Calculated properties

Compound; Case; Theory; Remark; Shortest O-Ga bond distance [angstrom]; Longest O–Ga bond length [angstrom]
bare β-Ga2O3(010); "surface O atom (bonded to 3 Ga; 0.1 Å above the adsorbate-free surface's top heavy atom) beside intact adsorbed acetylacetone (enol), coverage 0.73 per nm²"; r²SCAN+rVV10; "the surface is metastable, as it has a lower form; at best metastable, as a reacted form is lower; a bond of the surface opens"; 1.78; 2.04